Calculated properties

Compound, Space group, Case, Theory, Surface energy σ [J/m^2]
cubic PtPdCu2 intermetallic, Fm-3m, "(110) face, d_slab = 10.5 Å", r2SCAN, 1.70
rhombohedral barium palladium germanide (BaPd2Ge), R-3m, "(11-20) face, d_slab = 13.1 Å", PBEsol, 0.92